[Boltzmann equation in r2SCAN] TaBO4 (tantalum borate) (No. 141), temperature: 300: orientationally averaged κ_lat at 300 K from r2SCAN = 46.1 W/(m·K), minimum principal component of κph(300 K) from the BTE at the r²SCAN level = 43.13 W/(m·K), κL,max/κL,min at 300 K (r2SCAN, BTE) = 1.21, average phonon linewidth-to-frequency ratio at 300 K from the Boltzmann transport equation with r2SCAN = 0.65 %, relative coherence contribution to the lattice thermal conductivity at 300 K (BTE, r2SCAN) = 0.99 %
[Boltzmann equation in r2SCAN] Hf2IrCuSn2 (No. 115), temperature: 300: orientationally averaged κ_lat at 300 K from r2SCAN = 11.1 W/(m·K), minimum principal component of κph(300 K) from the BTE at the r²SCAN level = 9.54 W/(m·K), κL,max/κL,min at 300 K (r2SCAN, BTE) = 1.24, average phonon linewidth-to-frequency ratio at 300 K from the Boltzmann transport equation with r2SCAN = 0.54 %, relative coherence contribution to the lattice thermal conductivity at 300 K (BTE, r2SCAN) = 0.59 %
[Boltzmann equation in r2SCAN] rock-salt CaSe (Fm-3m), temperature: 300: orientationally averaged κ_lat at 300 K from r2SCAN = 16.3 W/(m·K), minimum principal component of κph(300 K) from the BTE at the r²SCAN level = 16.30 W/(m·K), κL,max/κL,min at 300 K (r2SCAN, BTE) = 1.00, average phonon linewidth-to-frequency ratio at 300 K from the Boltzmann transport equation with r2SCAN = 0.84 %, relative coherence contribution to the lattice thermal conductivity at 300 K (BTE, r2SCAN) = 0.40 %
[Boltzmann equation in r2SCAN] Mg3Zn3Mn2Mo7ON14 (No. 156), temperature: 300 (remark: without scattering by spins): orientationally averaged κ_lat at 300 K from r2SCAN = 17.0 W/(m·K)
[Boltzmann equation in r2SCAN] PbP2N4 (Ama2), temperature: 300: orientationally averaged κ_lat at 300 K from r2SCAN = 13.5 W/(m·K), mean relative phonon linewidth at 300 K (r2SCAN) = 1.0 %, relative coherence contribution to the lattice thermal conductivity at 300 K (BTE, r2SCAN) = 2.52 %
[Boltzmann equation in r2SCAN] MgAl2SiP4 (No. 82), temperature: 300: orientationally averaged κ_lat at 300 K from r2SCAN = 44.4 W/(m·K), minimum principal component of κph(300 K) from the BTE at the r²SCAN level = 40.24 W/(m·K), κL,max/κL,min at 300 K (r2SCAN, BTE) = 1.16, average phonon linewidth-to-frequency ratio at 300 K from the Boltzmann transport equation with r2SCAN = 0.38 %, relative coherence contribution to the lattice thermal conductivity at 300 K (BTE, r2SCAN) = 0.33 %
[Boltzmann equation in r2SCAN] wurtzite aluminum arsenide (No. 186), temperature: 300: orientationally averaged κ_lat at 300 K from r2SCAN = 85.2 W/(m·K), minimum principal component of κph(300 K) from the BTE at the r²SCAN level = 84.31 W/(m·K), κL,max/κL,min at 300 K (r2SCAN, BTE) = 1.02, average phonon linewidth-to-frequency ratio at 300 K from the Boltzmann transport equation with r2SCAN = 0.29 %, relative coherence contribution to the lattice thermal conductivity at 300 K (BTE, r2SCAN) = 0.03 % [measured: AlAs (sphalerite, F-43m): thermal conductivity = 84 W/(m K) (300 K)]
[Boltzmann equation in r2SCAN] GaAlSi2As2 (No. 156), temperature: 300: orientationally averaged κ_lat at 300 K from r2SCAN = 46.8 W/(m·K), minimum principal component of κph(300 K) from the BTE at the r²SCAN level = 34.19 W/(m·K), κL,max/κL,min at 300 K (r2SCAN, BTE) = 1.55, average phonon linewidth-to-frequency ratio at 300 K from the Boltzmann transport equation with r2SCAN = 0.33 %, relative coherence contribution to the lattice thermal conductivity at 300 K (BTE, r2SCAN) = 0.30 %